{"formula": "trigonal NaBaAl4O6N", "sg": "P31c", "xc": "r²SCAN", "formation energy with respect to competing phases [meV/atom]": 9}
{"formula": "orthorhombic InAlS3", "sg": "Pnma", "xc": "r2SCAN+rVV10", "formation energy with respect to competing phases [meV/atom]": 8}
{"formula": "Ti(HPO3)2", "sg": "P-3", "xc": "r2SCAN+rVV10", "formation energy with respect to competing phases [meV/atom]": -10}
{"formula": "cubic YRhP", "sg": "P213", "xc": "r²SCAN", "formation energy with respect to competing phases [meV/atom]": 17}
{"formula": "rhombohedral Pb3Te4", "sg": "R-3m", "xc": "r2SCAN+rVV10", "formation energy with respect to competing phases [meV/atom]": 130, "electronic DOS g(EF) [per eV per atom]": 0.79}
{"formula": "monoclinic Hf2Nb3C4", "sg": "C2/m", "xc": "r²SCAN", "formation energy with respect to competing phases [meV/atom]": 11}
{"formula": "tetragonal CaSiAs2", "sg": "I-42d", "xc": "r²SCAN", "formation energy with respect to competing phases [meV/atom]": 73}
{"formula": "Rb2Pt3Tl5", "sg": "P6/mmm", "xc": "r²SCAN", "formation energy with respect to competing phases [meV/atom]": 8, "electronic DOS g(EF) [per eV per atom]": 0.31}